TlNbO2F2 (Pc) by HSE -> calculated smallest direct band-gap energy Eg,dir 4.21 eV
orthorhombic Ti₃Sn, (110) surface by r²SCAN -> work function 4.08 eV
Cs₃Al₃OSe₄S (P1̄) by r²SCAN -> density ρ 3.55 g/cm3, E_hull (compound itself excluded from the hull) 71 meV/atom, cohesion energy 4.02 eV/atom
LaAgZnTeO6 (P21), (011) surface by r²SCAN -> specific surface energy 0.75 J/m2
TiVTc₂ (P4/mmm) by r²SCAN -> incompressibility 241 GPa
YbBe₈As₂P₄ (Immm) by r²SCAN -> shear modulus μ 38 GPa, tensile modulus 99 GPa
CaYAlGe₂ (Pnma) by GGA-PBEsol -> density ρ 4.76 g/cm3, E_hull (compound itself excluded from the hull) 27 meV/atom, total density of states (TDOS) at EF 0.26 per eV per atom
YGeSbTe₄ (Cm) by HSE -> calculated smallest direct band-gap energy Eg,dir 0.91 eV
Ti₃Po₂O₁₀ (C2/c) by r²SCAN -> density ρ 6.65 g/cm3, E_hull (compound itself excluded from the hull) 17 meV/atom, cohesion energy 5.53 eV/atom
CuAlS2 (Pna21), (010) surface by r²SCAN -> VBM depth below vacuum 5.71 eV
LiAg₂VS₄ (Pmn2₁) by r²SCAN -> density ρ 3.86 g/cm3, E_hull (compound itself excluded from the hull) 2 meV/atom, cohesion energy 3.73 eV/atom
RbGa₅SnP₆ (P3m1), (112̄0) surface by r²SCAN -> work function 4.36 eV
W₂OsN (P6₃/mmc), (202̄1) surface by r²SCAN -> specific surface energy 3.15 J/m2
BeGa2SnAs4 (I-4) by r²SCAN -> density ρ 5.21 g/cm3, E_hull (compound itself excluded from the hull) 3 meV/atom, cohesion energy 3.36 eV/atom
CuAlTeSe (Cc), carriers: electrons by PBEsol, with HSE06's band energies -> μe (best axis, full e–ph matrix elements) 1800 cm2/V·s, n-type weighted mobility μn(md*/m0)^(3/2) 110 cm2/V·s, electron momentum relaxation time 160 fs, absolute value of the Seebeck coefficient S at n = 10¹⁸ cm⁻³ (n-type, same model) 220 uV/K, relative contribution of acoustic phonons to the resistivity for conduction electrons, to the nearest 5 per cent 5 %, electron density-of-states effective mass (HSE06) 0.16 mₑ
ThPtSi3 (I4mm) by r²SCAN -> calculated bandgap 0.00 eV
WAlC2 (P63/mmc) by r²SCAN -> density ρ 9.91 g/cm3, E_hull (compound itself excluded from the hull) 279 meV/atom, cohesion energy 6.60 eV/atom, total density of states (TDOS) at EF 0.64 per eV per atom
Mn2O3 (R-3) by r²SCAN+U -> formation energy per atom -1.99 eV/atom [experiment: Mn2O3 (Sc2O3 type, Ia-3): formation enthalpy -957 kJ/mol (298 K)]
ZrAsSe (Immm) by rev-vdW-DF2 -> atomic volume 20.4 A^3/atom
MnTe (F4̄3m) by Meep, on r²SCAN+rVV10 with the gap of HSE06 -> wire-grid polarisation extinction ratio for 365 nm light 12.6 dB, wire-grid transmission for the passed polarisation at 365 nm 78 %
Zn2SnSiN4 (Pmn21) by HSE -> valence-band Nv*K* at the HSE06 level 3.3, smallest principal hole effective mass (HSE06) 0.47 mₑ, HSE06 hole effective mass along the heaviest direction 7.98 mₑ, minimum same-k energy spacing between the topmost valence band and the next near the valence band maximum in HSE06 0.07 eV, assured valence-band Fermi surface complexity factor Nv*K* from HSE06 3.3, assured HSE06 hole DOS effective mass 2.58 mₑ
Ga4Ge2As4H5BrCl4 (P3m1) by r²SCAN with independent particles and HSE06's gap, where absorption reaches 1 per μm -> E(α = 1 μm⁻¹) 1.60 eV
CaHfO₃ (R3̄), temperature: 300 by Boltzmann equation in PET-MAD, on a structure that the potential relaxed and DFT didn't -> κC/(κP + κC) at 300 K (phonon BTE, ML potential) 3.48 %, proportion of heat-carrying phonon scattering due to 4-phonon interactions at 300 K (Peierls-Boltzmann equation, machine-learning force field) 3.4 %, mean free path above which phonons carry half of the heat at 300 K (Boltzmann transport, machine-learned potential) 79.7 nm, lattice contribution to the a-axis thermal conductivity at 300 K (MLFF + BTE) 10.27 W m⁻¹ K⁻¹, κph,b (300 K, MLIP + BTE) 10.27 W m⁻¹ K⁻¹, κph ∥ c (300 K, BTE, ML potential) 7.76 W m⁻¹ K⁻¹
BeGeN₂ (Pna2₁) by r²SCAN -> density ρ 4.96 g/cm3, E_hull (compound itself excluded from the hull) -161 meV/atom, cohesion energy 5.08 eV/atom
TaSi₂ (I4/mmm), (001) surface by GGA-PBEsol -> work function 4.16 eV [experiment: TaSi2 (P6222): work function 4.71 eV (298 K)]
ZrAlAs (P4/nmm) by r²SCAN -> incompressibility 84 GPa
Bi2MgSnSeS4 (P3m1) by r²SCAN -> incompressibility 29 GPa
SrCa₂ (Immm) by r²SCAN -> incompressibility 16 GPa
MnAlAsSe (Pmm2) by r²SCAN -> formation energy per atom -0.77 eV/atom
stannite-type Cu₂ZnSiTe₄, temperature: 900, bands: hse06, carriers: electrons, doping: 19 by strained cells' levels (r²SCAN, without spin-orbit coupling) -> deformation potential Ξ of the conduction band 4.0 eV
Sc₂ReC₃ (C2/m) by a learned potential, on a structure that the potential relaxed and DFT didn't -> V_MLIP (MLIP-relaxed geometry, not DFT-relaxed) 11.07 A^3/atom, MLFF formation energy E_form of the MLFF-optimised structure without DFT re-optimisation -0.390 eV/atom, ΔE_MLIP vs. competing phases (MLIP-relaxed, not DFT-relaxed) 144 meV/atom
GaPSe₂S₂ (C2) by r²SCAN+rVV10 -> formation energy per atom -0.43 eV/atom